Calculated properties

compound  space group  functional  result
ZrVW  Imma  rev-vdW-DF2  density of states within about 0.2 eV of the Fermi energy 1.142 states/eV per atom
MgCd2SeTe2  P3m1  revPBE+D3  C13 32.76 GPa; C33 61.92 GPa; C44 8.47 GPa; polycrystalline Poisson's ratio ν (Hill average) 0.392; isotropic aggregate V_P 3.324 km/s; speed of sound (shear waves, polycrystal) 1.402 km/s